First-principles data

With LDA, we obtain for Sn3Se4Te2 [P-3m1] (remark: doubtful: the k-mesh, or the interpolation on it, may be too coarse) a DOS within ~0.2 eV of E_F of 0.298 states/eV per atom.
With AM05, we obtain for GaFeMo [I4mm] (+3.6% axial strain in the [001] direction) (remark: doubtful) a DOS within ~0.2 eV of E_F of 0.710 states/eV per atom, a mean magnitude of the group velocity on the Fermi surface of 3.109 10⁵ m/s, a strain energy E_s of 5.306 meV atom⁻¹ and a longitudinal stress in uniaxial tension (+) or compression (−) of 4.114 GPa.
Calculations on CuAgS₂ [P2₁/c] (+2.4% isotropic strain within the (001) plane) with PBE+D3 yield a DOS within ~0.2 eV of E_F of 0.398 states/eV per atom.
With LDA (VWN), we obtain for HgRu₃C [Pm3̄m] a DOS within ~0.2 eV of E_F of 1.355 states/eV per atom and a largest single-site spin moment (m_max) of 0.000 μB.
With AM05, we obtain for Cd₃B₂Si₃C₂ [P6̄m2] a DOS within ~0.2 eV of E_F of 0.245 states/eV per atom.
With LDA, we obtain for PdMgO₂ [R3̄m] a DOS within ~0.2 eV of E_F of 1.286 states/eV per atom and a mean magnitude of the group velocity on the Fermi surface of 1.591 10⁵ m/s.
Calculations on TaWC2 [P3m1] (-3.6% uniaxial strain along [1-100], other dimensions held) with GGA-PBE yield a DOS within ~0.2 eV of E_F of 0.592 states/eV per atom, a mean magnitude of the group velocity on the Fermi surface of 3.551 10⁵ m/s and a longitudinal stress in uniaxial tension (+) or compression (−) of -10.03 GPa.
With GGA-PBEsol, we obtain for Nb₂Ti₃N₅ [Immm] a DOS within ~0.2 eV of E_F of 0.443 states/eV per atom.
Calculations on ordered FeSe₀.₂₅Te₀.₇₅ [P4mm] (-4.5% axial strain in the [100] direction) with r²SCAN+rVV10 yield a DOS within ~0.2 eV of E_F of 0.526 states/eV per atom, an electron spin polarization in an energy window around E_F of 37.89 % and a largest single-site spin moment (m_max) of 2.578 μB.
With LDA, we obtain for NbSeTe [P6₃mc] a DOS within ~0.2 eV of E_F of 1.016 states/eV per atom.
Calculations on RuGa₂ [P4/mmm] with GGA-PBE yield a DOS within ~0.2 eV of E_F of 0.374 states/eV per atom and a mean magnitude of the group velocity on the Fermi surface of 8.255 10⁵ m/s.
Calculations on Zn₂SbBr [R3̄m] (in the unit cell of Zn₂AsBr) with GGA-PBE (remark: doubtful) yield a DOS within ~0.2 eV of E_F of 0.287 states/eV per atom and a mean magnitude of the group velocity on the Fermi surface of 8.523 10⁵ m/s.
Calculations on InNaO [P4/mmm] (+1.2% biaxial strain in the (001) plane) with PBE+rVV10L yield a DOS within ~0.2 eV of E_F of 0.224 states/eV per atom, a mean magnitude of the group velocity on the Fermi surface of 5.371 10⁵ m/s, a strain energy E_s of 1.160 meV atom⁻¹ and a mean in-plane stress σ_∥ (positive = tensile) of 1.007 GPa.
With PBE+D3, we obtain for ordered KAl₁.₅Ga₁.₅ [R3m] (in the unit cell of K₂In₃Ga₃) a DOS within ~0.2 eV of E_F of 0.267 states/eV per atom.
With r²SCAN, we obtain for Mo2SbS2 [P21/m] a DOS within ~0.2 eV of E_F of 0.301 states/eV per atom.
With r²SCAN, we obtain for ZnCu [R3̄m] (+1.5% isotropic strain within the (0001) plane) a DOS within ~0.2 eV of E_F of 0.264 states/eV per atom.
Calculations on TaCrTe₄ [P6̄m2] with LDA yield a DOS within ~0.2 eV of E_F of 0.657 states/eV per atom and a largest single-site spin moment (m_max) of 0.000 μB.
Calculations on TiTa₂N₃ [P6̄m2] (at 4 gigapascals) with GGA-PBE (remark: doubtful: the average over energy may be far from the value at the Fermi level itself, and can even change the other way) yield a DOS within ~0.2 eV of E_F of 0.412 states/eV per atom.
Calculations on In2PSb [P3m1] (at 3 GPa) with GGA-PBE yield a DOS within ~0.2 eV of E_F of 0.037 states/eV per atom.
Calculations on PbSiGe₂ [Pmm2] (ε = +4.5% along [100], all other strain components zero) with rev-vdW-DF2 (remark: doubtful) yield a DOS within ~0.2 eV of E_F of 0.130 states/eV per atom.
With GGA-PBEsol, we obtain for SnCd₂S₂Se [Imm2] a DOS within ~0.2 eV of E_F of 0.146 states/eV per atom.
Calculations on AlB₃N₂As₂ [R3m] with GGA-PBEsol yield a DOS within ~0.2 eV of E_F of 0.077 states/eV per atom.
Calculations on ordered Hf₀.₅Zr₀.₅C [P4/mmm] (+0.5% axial strain in the [001] direction) with LDA yield a DOS within ~0.2 eV of E_F of 0.146 states/eV per atom.
With r²SCAN+rVV10, we obtain for Ag2CuPb [P-6m2] (at 4 GPa) a DOS within ~0.2 eV of E_F of 0.323 states/eV per atom.
With GGA-PBE, we obtain for Pb2Ti2P3Cl3 [P-6m2] (at 1.5 GPa) a DOS within ~0.2 eV of E_F of 0.382 states/eV per atom.
Calculations on Ru₆CN₂ [P312] with LDA yield a DOS within ~0.2 eV of E_F of 0.913 states/eV per atom.
With WC, we obtain for α-yttrium a DOS within ~0.2 eV of E_F of 1.991 states/eV per atom and a mean magnitude of the group velocity on the Fermi surface of 2.563 10⁵ m/s.
Calculations on Fe2PtNi [P2/m] with GGA-PBEsol yield a DOS within ~0.2 eV of E_F of 0.897 states/eV per atom, an electron spin polarization in an energy window around E_F of -57.18 % and a largest single-site spin moment (m_max) of 2.805 μB.
Calculations on IrCu [Cmmm] with LAK yield a DOS within ~0.2 eV of E_F of 0.969 states/eV per atom and a mean magnitude of the group velocity on the Fermi surface of 4.258 10⁵ m/s.
With GGA-PBE, we obtain for Al₃InC₃ [P6̄m2] (+1.5% axial strain in the [11̄00] direction) a DOS within ~0.2 eV of E_F of 0.259 states/eV per atom, a strain energy E_s of 1.358 meV atom⁻¹ and a longitudinal stress in uniaxial tension (+) or compression (−) of 2.220 GPa.
With rVV10, we obtain for GaInCuO₄ [R3m] a DOS within ~0.2 eV of E_F of 0.291 states/eV per atom, an electron spin polarization in an energy window around E_F of -86.15 % and a largest single-site spin moment (m_max) of 0.623 μB.
With GGA-PBE, we obtain for PdCo₃Fe₄ [Im3̄m] (+3% axial strain in the [111] direction) a DOS within ~0.2 eV of E_F of 0.990 states/eV per atom, an electron spin polarization in an energy window around E_F of -70.66 % and a largest single-site spin moment (m_max) of 2.789 μB.